A-type lanthanum(III) oxide, hydrogen-hydrogen pair (Hᵢ–Hᵢ), in its lowest form at each charge by hybrid DFT (HSE06) (remark: not checked against measurements) -> minimum principal component of the elastic dipole tensor for q = 0 (positive = expansive) 1.0 eV, intermediate eigenvalue of the elastic dipole tensor in charge state 0 (positive for lattice expansion) 2.9 eV, largest eigenvalue of the defect force-dipole tensor at charge 0 (positive when the defect expands the lattice) 3.5 eV
orthorhombic ruthenium diboride, r2SCAN structure, axes a < c < b by HSE06 + Boltzmann transport with a constant mean free path (remark: the same calculation in r2SCAN missed its lab check; a component's sign depends on the scattering that is assumed) -> low-field ordinary Hall constant at 295 K for a field applied along the a direction (positive if hole-like) -3.69 ×10⁻¹⁰ m³/C, ordinary Hall coefficient R0 at 295 K in a weak field parallel to b (negative for electron-like carriers) 1.32 ×10⁻¹⁰ m³/C, ordinary part of the weak-field Hall coefficient at 295 K for H//c (RH < 0 if electron-like) 6.99 ×10⁻¹⁰ m³/C, direction-averaged initial slope dρ_H/dB of the ordinary Hall resistivity at 295 K (negative if electron-like) 1.54 ×10⁻¹⁰ m³/C
SiHCl₃ on dried a-SiO₂, free OH density 1.4 × 10¹⁴ cm⁻², with strained, exposed Si, coverage 0.69 per nm², reacted: split into SiCl3 (on O) and H (on Si), 1 Si-H bond opened by rev-vdW-DF2//r2SCAN+rVV10 (remark: the same calculation in r2SCAN+rVV10 missed its lab check; one small patch, and a learned potential made the glass; the surface is metastable, as it has a lower form; other products may be lower) -> reactive chemisorption energy, gas-phase reference (negative = exothermic) -1.60 eV
C(0001) (graphite), one impact of a neutral 56 eV Ar atom, incident along the normal, aimed at a point 0.1 Å from the highest C atom, on a line that passes 0.10 Å from C at the top and 1.36 Å from C at the top, slab at 0 K, at the moment of the greatest force on the projectile by RPBE on r2SCAN geometries (remark: not checked against measurements; one trajectory, not a mean) -> potential energy U, with U = 0 for the slab at rest and the projectile infinitely far away 24.43 eV
amorphous multicomponent oxide with In, Ga and Zn cations in a mole ratio of 5:1:6, O atom (bonded to 2 In, 1 Ga and 1 Zn; to 1 In, 1 Ga and 1 Zn without the defect; 3.65 Å from the defect) at an O vacancy holding one H (charge -1; as H on metal; the missing O was bonded to 1 In, 1 Ga and 1 Zn; nearest metals Ga at 1.6 Å, In at 2.2 Å, Zn at 2.9 Å, In at 3.3 Å and In at 3.5 Å) by LAK on r2SCAN geometries (remark: such values missed their lab check; a learned potential made the glass; it may ionize in a larger cell; metals trap two of the electrons, and in HSE06 such forms are almost never as stable as charge +1) -> ¹⁷O quadrupole coupling constant (C_Q) 3.52 MHz
gas-phase reaction ZrCl3(NEtMe) → ZrCl3(NHMe) + C2H4 by PBE0-D3(BJ) (remark: not checked against measurements) -> single-step barrier height in enthalpy at 298 K 304.5 kJ mol⁻¹, STS − S_reactants at 298 K and 1 bar, single step 5 J/(mol K)
the reaction MoOCl2* → MoOCl* + Cl* on Mo(111) by RPBE//rev-vdW-DF2 -> activation energy from the adsorbed reactant 0.25 eV
amorphous InGaZnO4, O atom (bonded to 2 In and 1 Ga; 3.93 Å from the defect) at interstitial H (charge +1; as a hydroxyl; nearest metals Zn at 2.3 Å, Zn at 2.3 Å, Zn at 2.5 Å, In at 2.6 Å and Ga at 2.9 Å) by HSE06 on r2SCAN geometries (remark: such values missed their lab check; a learned potential made the glass) -> ¹⁷O quadrupole coupling constant (C_Q) 3.82 MHz
aq. reaction producing SiH₃(OH) + SiF₂(OH)₂ from HF + SiF(OH)₂(OSiH₃), undissociated molecules at 1 mol/L in pure water, no explicit solvent by DLPNO-CCSD(T)/CBS//B3LYP-D4 plus ωB97M-V/SMD solvation (remark: checked against only a few measurements; the continuum hydrates HF too weakly) -> ΔG_rxn at 25 °C -24.2 kJ mol⁻¹
gas-phase dissociative ionization e⁻ + HfEtCl → HfEt⁺ (rearranged) + Cl + 2 e⁻ by r2SCAN-D4//ωB97X-D3(BJ) (remark: not checked against measurements; the spin-orbit correction may lower a closed shell slightly too much) -> thermodynamic threshold energy at 0 K 11.52 eV
amorphous multicomponent oxide with In, Ga and Zn cations in a mole ratio of 1:3:2, O atom (bonded to 2 Ga and 1 Zn at 1.85 to 1.94 Å) (the lower in coupling of 2 such), defect-free, quenched sample 1 by HSE06 on r2SCAN geometries (remark: such values missed their lab check; a learned potential made the glass) -> ¹⁷O quadrupole coupling constant (C_Q) 5.69 MHz
Ta(110) with 4.9×10¹⁴ cm⁻² Cl adsorbed on the terrace, etch step *TaCl3 + *Cl → TaCl4(g) (the Ta is an adatom, and takes Cl from the terrace), 1.23 nm² cell by rev-vdW-DF2//r2SCAN+rVV10 (remark: not checked against measurements; the product is barely a minimum) -> ΔE_rxn before desorption of the products 0.41 eV
amorphous Al2SiO5, reaction Al-O + HF → Al-F + H-O of one molecule with one Al-O bond, at one 1.8 Å bond picked as typical, with the attacked Al bonded to 4 O, and the leaving O to 1 Si and 2 Al at angles of 92° and 138° to the bond by r2SCAN on r2SCAN+rVV10 geometries (remark: the same calculation in r2SCAN+rVV10 missed its lab check on reaction energies; a learned potential made the glass; the search is unsure in glasses with a metal) -> net reaction energy E_rxn (reference: molecule in vacuum and empty glass matrix, negative values favorable) 0.25 eV
InSr (#43), r2SCAN structure, axes c < a < b by DFT (r2SCAN) (remark: its Fermi surface is small, so slight doping could change this greatly) -> ballistic conductance per unit area across the (001) plane 0.0343 ×10¹⁵ S/m², ballistic conductance per unit area across the (100) plane 0.0602 ×10¹⁵ S/m², ballistic conductance per unit area across the (010) plane 0.0404 ×10¹⁵ S/m², ballistic conductance per unit area across the (110) plane 0.0582 ×10¹⁵ S/m², ballistic conductance per unit area across the (101) plane 0.0484 ×10¹⁵ S/m², ballistic conductance per unit area across the (011) plane 0.0354 ×10¹⁵ S/m²
free-standing (1̄11) slab of monoclinic (P21/c) HfO₂ with 6 cation layers, bare, doped with 1 Al for Hf and 1 interstitial H per 44 Å² cell, dopants in the second cation layer by r2SCAN on r2SCAN+rVV10 geometries (remark: the same calculation in r2SCAN+rVV10 missed its lab check) -> E(Al in the given layer) − E(Al at the film center) -0.254 eV per Al
HfF₄ (bulk) (C2/c), etch reaction HfF4(s) + CH3CN(g) → HfF4(CH3CN)(g) by ωB97M-V//r2SCAN+rVV10 (remark: only r2SCAN+rVV10 has a lab check's verdict) -> overall energy of reaction per atom etched 1.94 eV
dissociative electron attachment to gas-phase IrH₂F₂ yielding IrH₂F⁻ + F by ωB97M-V//ωB97X-D3(BJ) (remark: not checked against measurements) -> thermodynamic threshold energy at 0 K 1.86 eV
amorphous Si3N4 with 4.3 NH2 and 4.3 NH per nm², reaction N-H* + HfCp(NMe2)3 → N-Hf(C5H5)(NMe2)2* + HNMe2 (HfCp(NMe2)3 = (cyclopentadienyl)tris(dimethylamido)hafnium) at a full inhibitor layer of methanesulfonic acid (bound by MeSO3H + NH2* → CH3SO3* + NH3; 3.4 per nm²), less one molecule per cell,, 1.16 nm² cell by r2SCAN+rVV10 (remark: not checked against measurements; its edge-sharing tetrahedra may be unusually reactive; one patch of a glass that a learned potential made; the slab has a lower form) -> reaction energy to the fully separated products, referenced to the separated reactants 0.25 eV
CH₃I(a) → CH₃(a) + I(a) on the Ni(111) facet by harmonic transition-state theory on RPBE//rev-vdW-DF2 -> 200 °C forward rate constant, log10(k/s⁻¹) 6.5, 300 °C forward rate constant, log10(k/s⁻¹) 7.7, 400 °C forward rate constant, log10(k/s⁻¹) 8.5, common logarithm of the rate constant of the back reaction in s⁻¹ per site, at 300 °C and unit coverages -1.8, base-10 logarithm of the reactive sticking coefficient at 300 °C -6.3
N₂ interstitial in amorphous In-Zn oxide with a cation ratio of In:Zn = 2:1, at a site beside a void where it rests at charge 0 as an N2 molecule, with N bonded to no metal, and N bonded to no metal, Fermi level at the conduction band minimum, against N2 gas by HISS (remark: a learned potential made the glass; not checked against measurements; without dispersion; one site in one model) -> E^f (q = 0) 1.12 eV
isolated neutral Xe–Xe diatomic system, lowest electronic state found, classical scattering by the repulsive part of the potential, by centre-of-mass energy by scalar-relativistic LDA (remark: the same calculation in r2SCAN missed its lab check on noble gases' repulsion below 80 eV) -> elastic momentum-transfer cross section Qm at 100 eV 6.94 Å², elastic momentum-transfer cross section Qm at 300 eV 4.11 Å², elastic momentum-transfer cross section Qm at 1000 eV 2.20 Å², elastic momentum-transfer cross section Qm at 3000 eV 1.15 Å²
bare Cu(111), reaction Ru(EtCp)2 → Ru(EtCp)* + EtCp* (Ru(EtCp)2 = bis(ethylcyclopentadienyl)ruthenium) at a full inhibitor layer of 3-hexyne (bound by hexyne → C6H9* + ½ H2; 2.7 per nm²), 1.48 nm² cell by optB88-vdW//r2SCAN+rVV10 (remark: not checked against measurements; a surface atom is drawn up, over an unknown barrier; from a constrained structure, not a true saddle) -> ETS − E(separated reactants) 2.56 eV, activation energy Ea referenced to the adsorbed state 3.36 eV, transition-state destabilization by the inhibitor (positive if raised), inhibited minus uninhibited surface at their respective best sites 2.79 eV
NiSi₂(111) slab with one Ge atom substituted at the Ni site 3.8 Å below its Si-terminated surface by rev-vdW-DF2 -> Ge z-coordinate relative to the top atoms of the clean slab (positive towards vacuum) -3.64 angstrom, off-site relaxation distance of germanium 0.17 angstrom, distance from the germanium atom to its nearest silicon neighbor 2.52 angstrom, Bader net atomic charge Q(Ge) -0.37 e, maximum relaxation distance of any host atom 0.41 angstrom
aqueous species Al(C₆H₄O₂)(H₂O)₄⁺, octahedral, singlet, ligand bound by 2 phenolic O; ligand, in any protonation state: catecholate by ωB97M-V/SMD//B3LYP-D4 with no outer waters -> lowest Wiberg bond order from Al to the ligand's phenolic O 0.48, highest Wiberg bond order from Al to the ligand's phenolic O 0.49, lowest Wiberg index between aluminum and an aqua ligand 0.33, greatest Al–Ow Wiberg index among the water ligands 0.35